DFT results

Q: What does LAK on r2SCAN geometries give for an In atom (bonded to 5 O at 2.06 to 2.23 Å) in InGaZnO4 (amorphous, low density, 5.53 g/cm³) (defect-free, quenched sample 2) (remark: such values missed their lab check, which had only other elements; a learned potential made the glass)?
A: The quadrupole coupling C_Q of ¹¹⁵In is 293 MHz.